DFT results

Crystal; System; Theory; Remark; Result
pristine Pt(111); "Zn atom (in C2H5Zn; bonded to C, and to 3 Pt of the surface) of the adsorbed product of the step ZnEt2 → ZnEt* + Et*, coverage 0.94 per nm²"; RPBE ΔSCF on r²SCAN+rVV10 geometries; "its lab check passed, but had no case like this; the program warned about the relaxation's electronic state; its calibration, in a metal, may not carry over; the product may have lower forms"; Zn 2p3/2 binding energy (referenced to the Fermi level, calibrated to one measured line) 1020.67 eV
hydroxylated wz-ZnO(0001) (5.6 μ-OH nm⁻²); "surface Zn atom (bonded to 3 O, and to N of the adsorbate; 1.3 Å below the adsorbate-free surface's top heavy atom) beside reacted trisilylamine (split into H8NSi3 (on O and Zn) and H (on Zn)), coverage 0.92 per nm²"; PBEsol ΔSCF on r²SCAN+rVV10 geometries; "its lab check passed, but had no case like this; the slab has an unscreened polarization field; the slab's own field lowers the top's lines by roughly 0.2 eV against the substrate's; its calibration, in a metal, may not carry over; other products may be lower"; Zn 2p3/2 core-level binding energy (CLBE, from the surface's pre-adsorption vacuum level, aligned to one measured peak) 1024.45 eV
zinc-blende ZnS(110), with one H2S for each top Zn, a third of them split into SH and H; "surface Zn atom (bonded to 3 S, and to S of the adsorbate; 2.1 Å below the adsorbate-free surface's top heavy atom) beside reacted EtSH (bonded to the surface, from which H2S came loose), coverage 0.82 per nm²"; PBEsol ΔSCF on r²SCAN+rVV10 geometries; "its lab check passed, but had no case like this; the surface is metastable, as it has a lower form; its calibration, in a metal, may not carry over; other products may be lower"; Zn 2p3/2 core-level binding energy (CLBE, from the surface's pre-adsorption vacuum level, aligned to one measured peak) 1026.41 eV
a-Al2O3 on a-InGaZn4O7; "added Zn atom (bonded to 4 O at 1.92 to 2.00 Å; 5.2 Å into the amorphous Al2O3 from the interface) at Zn on Al's site (charge -1; 5.2 Å into the amorphous Al2O3 from the interface) in a stack"; PBEsol ΔSCF on HSE06 geometries; "atoms' shifts narrowly missed their lab check; one small model of the interface"; core-level Zn 2p3/2 binding energy (on a scale that puts the mean O 1s line of the amorphous Al2O3 at 531 eV, calibrated to one measured line of each element) 1021.21 eV